The B vacancy in LiGeBO4 in I-4, #82 (defect formation energy minimized over growth conditions) was studied in r2SCAN with HSE06 band edges (remark: further charges may be stable), where its defect formation energy ΔH_D,q (q = +3, E_F = E_V) equals 2.98 eV, its defect formation energy ΔH_D,q (q = +2, E_F = E_V) equals 3.31 eV, its defect formation energy ΔH_D,q (q = +1, E_F = E_V) equals 3.60 eV, its defect formation energy ΔH_D,q (q = 0, E_F = E_V) equals 5.96 eV, its defect formation energy ΔH_D,q (q = -1, E_F = E_V) equals 8.71 eV and its defect formation energy ΔH_D,q (q = -2, E_F = E_V) equals 11.51 eV.